Simulation summary

We ran HSE06 hybrid DFT on Ge2SnSiO8 (Pmmm) and found that its calculated E_gap is 3.6 eV. When C18H16O4S2 (P21/c, no. 14) (under 2 GPa pressure) is calculated with optB86b-vdW, the direction-averaged hole mass m_h (harmonic mean) is 2.819 m_e. We ran PET-OMat-S (machine-learned potential) on Hf6NiGa2 (P-62m, no. 189) and found that its c44 is 71.63 GPa, its Poisson's ratio (Voigt–Reuss–Hill average) is 0.305, its longitudinal sound velocity v_l (polycrystalline) is 3.893 km/s, its aggregate shear-wave velocity V_S is 2.061 km/s and its Debye temperature (elastic) is 255.4 K. When PtCu2Al (P4/mmm) is calculated with SCAN+rVV10, the calculated E_gap is 0.0 eV. When In4Bi3Sb (I4mm, no. 107) is calculated with HSE06 hybrid DFT, the bulk modulus B_0 is 33 GPa. We ran DFT-LDA on Ta3W2Mo (Cmmm, no. 65) (remark: doubtful: it includes the strain energy of another functional's geometry) and found that its formation enthalpy is -0.1 eV/atom. We ran HSE06 hybrid DFT on HfMnIr2 (Fm-3m, no. 225) and found that its total magnetic moment per atom is 1.3 Bohr magnetons per atom. We ran r2SCAN-L on TaCu4Al5 (P4/mmm, no. 123) and found that its N(E) within ~0.2 eV of E_F is 0.395 states/eV per atom. When L21 NbCo2Al is calculated with GAM, the total magnetic moment per atom is 0.5 Bohr magnetons per atom. As measured, NbCo2Al (Fm-3m) has a saturation moment per atom of 0.338 μB (at 4.2 or 5 K). We ran r2SCAN+rVV10 on SiBi4Se7 (P-3m1, no. 164) ((0001) biaxial strain, ε = -3%) and found that its (0001) out-of-plane strain is 2.974 %. When Ti5Ir (C2/m) is calculated with DFT (PBEsol), the formation enthalpy is -0.4 eV/atom. We ran mBJ on KTlO (C2/m, no. 12) and found that its direction-averaged hole mass m_h (harmonic mean) is 1.578 m_e. We ran DFT (PBEsol) on AgGaS2 (R3m) and found that its photon energy at which the absorption coefficient reaches 10 μm⁻¹ is 2.222 eV, its 589 nm reflectivity is 33.12 %, its index of refraction at 589 nm is 3.667, its optical extinction coefficient at a wavelength of 589 nm is 0.388, its index of refraction at 193 nm is 2.275 and its optical extinction coefficient at a wavelength of 193 nm is 2.213. Measurements on AgGaS2 (chalcopyrite, I-42d) find a refractive index of 2.4 (mid-infrared). When Ti2ZnBr4 (C2/m, no. 12) is calculated with HSE12s, the calculated minimum direct band gap is 0.588 eV. When SbSe2 (C2/m, no. 12) (initialized in the C2 phase) is calculated with DFT-LDA (remark: doubtful: it includes the strain energy of another functional's geometry), the formation enthalpy is -0.2 eV/atom. We ran HSE06+D3(BJ) on N2S3O2 (C2/c) and found that its calculated minimum direct band gap is 2.283 eV. We ran SevenNet-l3i5 (machine-learned potential) on Pb2HgS2Cl2 (C2/m, no. 12) ((001) biaxial strain, ε = +1%) and found that its energy relative to the unstrained structure is 0.772 meV atom⁻¹ and its average of the two in-plane principal stresses (tension taken as positive) is 0.375 GPa. When Pb5MgSe3Te3 (P3m1, no. 156) is calculated with MACE-MPA-0 (machine-learned potential), the bulk modulus B_0 is 42 GPa. We ran r2SCAN+rVV10 on MnPdSeS3 (Cm) and found that its total magnetic moment per atom is 0.5 Bohr magnetons per atom. We ran EAM (force field) on TiAu4 (I4/m) (+1.5% uniaxial strain along [110]) and found that its volume per atom is 17 A^3/atom. When Na4SrCO (P-6m2, no. 187) is calculated with r2SCAN meta-GGA, the ρ_calc is 2.365 g/cm³, the avg. NN distance r_NN is 2.402 angstrom, the a-axis length is 4.669 angstrom, the lattice parameter c is 7.719 angstrom and the average O-site bond length (2 nearest neighbors) is 2.193 angstrom. We ran DFT-LDA on C12H12Br4CuN2 (P-1, no. 2) (under 4 GPa pressure) and found that its calculated E_gap is 0.0 eV. When Cu2ZnSiS3Te (Amm2) (Cm order with 42% unlike pairs) is calculated with r2SCAN meta-GGA, the electron band mass is 0.25 m_e. We ran PET-OMAD-S (machine-learned potential) on Ga3Al5PAs7 (Pm) (+0.8% uniaxial strain along [001]) and found that its energy relative to the unstrained structure is 0.520 meV atom⁻¹ and its axial stress under uniaxial loading (tensile positive) is 0.910 GPa. When NaCuMnSe2 (Cm) is calculated with PBEsol+DMFT, the max. long-lived d moment (PM state) is 4.748 μ_B and the max. instantaneous d moment is 4.775 μ_B. We ran r2SCAN meta-GGA on HfSnO4 (P-4m2) (at 9 GPa) and found that its relative change in volume ΔV/V_0 is -4.338 %. When ordered Cd0.25Zn0.75S0.5Se0.5 (Pmm2, no. 25) is calculated with DFT-LDA, the volume per atom is 21 A^3/atom. We ran r2SCAN meta-GGA on MoCo2Cu (I4/mmm, no. 139) and found that its formation enthalpy is 0.2 eV/atom. We ran r2SCAN meta-GGA on Nb3Co8Pt (P3m1, no. 156) (under 6 GPa pressure) and found that its a-axis length is 4.709 angstrom, its lattice parameter c is 7.738 angstrom, its ρ_calc is 10.56 g/cm³, its avg. NN distance r_NN is 2.462 angstrom, its d_min(Pt–first shell) is 2.738 angstrom and its distance from Pt to its farthest first-shell neighbor is 2.860 angstrom. When Ni4AgSe8 (F-43m) (+0.8% uniaxial strain along [111]) is calculated with r2SCAN meta-GGA, the volume per atom is 20 A^3/atom. When ScZr3Co8 (R3m) is calculated with MACE-MPA-0 (machine-learned potential), the Voigt–Reuss–Hill shear modulus is 45.68 GPa, the isotropic Young's modulus in the Voigt–Reuss–Hill (VRH) scheme is 125.1 GPa, the c11 is 225.1 GPa, the c12 is 129.9 GPa, the c13 is 123.3 GPa and the c33 is 231.5 GPa. When RuNi2Si4 (R-3m, no. 166) is calculated with MACE-MPA-0 (machine-learned potential) (remark: without LO-TO splitting), the highest phonon wavenumber at q = 0 (without LO–TO splitting) is 361 cm-1.